At the DFT (PBEsol) level, a Sb-on-Mn substitution in MnS (manganese sulfide) (R-3m) (sublattice concentration 1/14) shows a ΔE_sub of 1.72 eV.